{"formula": "Ru", "sg": "P6_3/mmc", "case": "in tension along [2-1-10], other stresses relaxed", "xc": "DFT (r2SCAN)", "transverse strain ε_[0001] under an applied tensile strain of 1% [%]": -0.2, "transverse strain ε_[0001] under an applied tensile strain of 2.5% [%]": -0.5, "transverse strain ε_[0001] under an applied tensile strain of 5% [%]": -1.0, "transverse strain ε_[0001] under an applied tensile strain of 7.5% [%]": -1.5, "transverse strain ε_[0001] under an applied tensile strain of 10% [%]": -2.1, "transverse strain ε_[0001] under an applied tensile strain of 12.5% [%]": -2.9}
{"formula": "gas-phase reaction In(OiPr)3 + HF → InF(OiPr)2 + iPrOH", "xc": "r2SCAN-D4//PBE0-D3(BJ)", "remark": "not checked against measurements", "ΔH_rxn at 298 K [kJ mol⁻¹]": -27.4}
{"formula": "substitutional Cl on the Ru site at the RuAl(110)/Ti(0001) coincidence interface", "case": "substituting on the most compressed Ru site, one solute atom per 1.26 nm², matched at 10:18 surface cells, rotated by 5.3°, Ti strained by -2.2% and -4.2%", "xc": "DFT (r2SCAN)", "remark": "not checked against measurements; an idealized interface, with no sites tried inside the Ti; a lower structure may exist; a lower, rearranged form isn't counted", "solute binding energy relative to a substitutional site in bulk RuAl, negative if bound [eV]": -0.03}
{"formula": "bare Mo(100) following chlorine adsorption, 2.5 × 10¹⁴ cm⁻² Cl added", "case": "reaction Cl(g) → Cl(surface), 0.79 nm² cell", "xc": "rev-vdW-DF2//r2SCAN+rVV10", "remark": "r2SCAN+rVV10 missed its lab check; r2SCAN+rVV10's magnetism here may be an artefact", "avg. reaction energy, zero to current coverage [eV]": -4.60}
{"formula": "LaIr3B2", "sg": "P6/mmm", "case": "r2SCAN structure", "xc": "LAK", "ρλ along the a axis at constant λ [×10⁻¹⁶ Ω m²]": 24.6, "(ρ₀λ)_c, constant mean free path [×10⁻¹⁶ Ω m²]": 13.6, "ρλ (constant λ, from direction-averaged σ) [×10⁻¹⁶ Ω m²]": 19.4}
{"formula": "gaseous Si(NEtMe)(OMe)2", "case": "name: (ethylmethylamido)dimethoxosilicon", "xc": "ωB97X-D3(BJ)", "ZPE correction [eV]": 5.375}
{"formula": "bare TiN(100)", "case": "reaction [C2H6N]* + Mo(PhEt)2 → [C2H6N]Mo(PhEt)* + PhEt (Mo(PhEt)2 = bis(ethylbenzene)molybdenum) at a full inhibitor layer of bis(dimethylamino)dimethylsilane (bound by SiMe2(NMe2)2 → SiC4H12N* + C2H6N*; 1.1 per nm²), 1.78 nm² cell", "xc": "r2SCAN+rVV10", "remark": "not checked against measurements; a structure isn't fully relaxed; from a constrained structure, not a true saddle; the true top may be higher", "transition-state energy relative to the separated reactants [eV]": 1.34}
{"formula": "the product complex of the gas-phase ligand exchange MoO2F2 + Zn(C2H5)2 → MoO2(C2H5)F + Zn(C2H5)F", "case": "singlet", "xc": "ωB97X-D3(BJ)", "Mo–F separation for the bond that undergoes scission in the reaction [Å]": 2.21, "MBO of the Mo–F bond that breaks in the reaction": 0.31, "Zn–C separation for the bond that undergoes scission in the reaction [Å]": 3.87, "MBO of the Zn–C bond that breaks in the reaction": 0.00, "r(Mo–C) for the bond made in the reaction [Å]": 2.10, "bond order (Mayer) of the Mo–C bond formed on going from reactants to products": 1.09}
{"formula": "the gas-phase dissociation VCl⁻ → V⁻ + Cl", "xc": "ωB97M-V//ωB97X-D3(BJ)", "remark": "not checked against measurements", "energy change on dissociation at 0 K [eV]": 4.99}
{"formula": "Si(110):H with one Si–H bond per top-layer atom", "case": "reaction SnCl4 → SnCl3* + Cl* (opening one of the surface's Si-Si bonds), 1.25 nm² cell, gas at 10 Pa", "xc": "transition-state theory on rev-vdW-DF2//r2SCAN+rVV10", "remark": "this method missed its lab check on sticking probabilities; a lower path may exist; the product can fall back, so it assumes a further step that takes 1 s; with estimated vibrations", "log10 of the net turnover frequency in s⁻¹ at 150 °C, neglecting competing reactions": -20.8, "log10 of the net turnover frequency in s⁻¹ at 250 °C, neglecting competing reactions": -17.2, "log10 of the net turnover frequency in s⁻¹ at 350 °C, neglecting competing reactions": -16.3, "log10 of the net turnover frequency in s⁻¹ at 450 °C, neglecting competing reactions": -15.8}
{"formula": "gas-phase reaction GeMe3(NHEt) → GeMe3 + NHEt", "xc": "r2SCAN-D4//PBE0-D3(BJ)", "remark": "not checked against measurements", "BDE at 298 K [kJ mol⁻¹]": 314.4}
{"formula": "clean W(110)", "case": "(cyclopentadienyl)tris(dimethylamido)hafnium adsorbed on a full inhibitor layer of butylphosphonic acid (bound by BuPO3H2 → PC4H10O3* + ½ H2; 5.4 per nm²), less one molecule per cell,, 1.48 nm² cell", "xc": "r2SCAN+rVV10", "remark": "the reference layer relaxed to a lower form", "nearest-neighbour distance from the molecule's Hf to inhibitor H [Å]": 3.30, "height of the precursor Hf atom above the topmost heavy atom of the undisturbed layer [Å]": 3.2, "net QTAIM (Bader) charge of the adsorbed species [e]": 0.01}